Computed values

We ran DFT (PBEsol) on AgGdO2 (R-3m) and found that its elastic constant C44 is 8.46 GPa, its maximum site-projected spin moment is 6.763 μ_B and its ν_H is 0.389.

When Al5Ni2Ta (I4/mmm) is calculated with MACE-MPA-0 (machine-learned potential), the elastic constant C44 is 102.1 GPa, the ν_H is 0.267, the aggregate compressional wave velocity V_P is 6.355 km/s, the speed of sound (shear waves, polycrystal) is 3.583 km/s and the θ_D from elastic constants is 492.9 K.